First-principles data

Task: estimate the r2SCAN on HSE06 geometries result for a nearest-neighbor Nᵢ–Hᵢ pair in m-hafnium oxide (charge +1, spin 1/2, about C1 symmetry, nucleus: Hf with 7 O at 2.03 to 2.30 Å and 1 N at 2.86 Å, 2.86 Å from the atom with the most spin) (remark: this charge is never the stable one; the isotropic part lacks core polarization).
Answer: isotropic hyperfine coupling constant of ¹⁷⁷Hf 15.8 MHz and axial hyperfine constant b of hafnium-177 with A∥ = a + 2b 1.43 MHz